Computed values

With r²SCAN, we obtain for tetragonal Li4Au5 (I4/mmm, No. 139) a states at Fermi level with spin-orbit coupling of 0.19 per eV per atom. Calculations on monoclinic CaGaNbO5 (C2/c, No. 15) with r²SCAN yield a volume of 12.9 Å³ per atom. Calculations on hexagonal La3TcO6(BO3) (P63, No. 173) with r²SCAN yield an electron mass (in the ab plane) of 11 m_e. With r2SCAN+rVV10, we obtain for monoclinic C12H8Br2N2O2Ru (Pc, No. 7) a mean electron effective mass of 6.30 electron masses. With r2SCAN shifted to the HSE06 gap, we obtain for monoclinic Er5Ru2O12 (C2/m, No. 12) a refractive index at 589 nm (along c) of 2.19, a refractive index at 589 nm (perpendicular to the bc plane) of 2.45 and a refractive index at 589 nm (along b) of 2.75. Calculations on Zr2Mn2C3 (C2/m) with r²SCAN yield a log moment slope with log volume of 1.70 and a hydrostatic bulk modulus of 153 GPa. Calculations on trigonal SrLa2Mn3O9 (P-3m1, No. 164) with HSE yield a computed band gap of 0.00 eV. With HSE, we obtain for LiCaPaS4 (Imma) a computed least direct gap of 2.82 eV, a computed band gap with spin-orbit coupling of 2.66 eV and a computed least direct gap with spin-orbit coupling of 2.66 eV.